Calculated properties

PdNiCo2 (Pmm2, #25); RPA@PBEsol (remark: doubtful: it includes the strain energy of another functional's geometry); ΔE_mix vs. P-6m2 CoNi and P-6m2 CoPd: 18.73 meV atom⁻¹